Calculated properties

Task: estimate the DLPNO-CCSD(T)/CBS//B3LYP-D4 plus ωB97M-V/SMD solvation result for the aqueous reaction HF + C6H10O3Si2 (SMILES O[Si](O)(O[SiH3])c1ccccc1) → SiH3(OH) + C6H7FO2Si (SMILES O[Si](O)(F)c1ccccc1) (undissociated molecules at 1 mol/L in pure water, no explicit solvent) (remark: checked against only a few measurements; the continuum hydrates HF too weakly).
Answer: free energy of reaction ΔGr (T = 25 °C) -27.3 kJ/mol

Task: estimate the r2SCAN-D4/SMD//B3LYP-D4 result for the aqueous reaction H2F2O2Si2 (SMILES F[Si]1(F)O[SiH2]O1) + H3PO4 → SiF2(OSiH2OH)(OP(O)(OH)2) (purely implicit solvation in pure water, undissociated molecules at 1 M) (remark: checked against only a few measurements).
Answer: free energy of reaction ΔGr (T = 25 °C) -97.5 kJ/mol

Q: What does ωB97M-V/C-PCM//B3LYP-D4 give for the aqueous reaction H3PO4 + Zn(OH)(SeH)(H2O)2 → Zn(OH)(OP(O)(OH)2)(H2O)2 + SeH2 (purely implicit solvation in pure water, undissociated molecules at 1 M) (remark: checked against only a few measurements)?
A: The free energy of reaction ΔGr (T = 25 °C) is 11.9 kJ/mol.

Task: estimate the PBE0-D3(BJ)/SMD//B3LYP-D4 result for the aqueous reaction HF + [SiF3(BH3)]⁻ → SiF4 + [BH4]⁻ (undissociated molecules at 1 mol/L in pure water, no explicit solvent) (remark: checked against only a few measurements; the continuum hydrates HF too weakly; continuum solvation is poor at so high a charge).
Answer: free energy of reaction ΔGr (T = 25 °C) -50.5 kJ/mol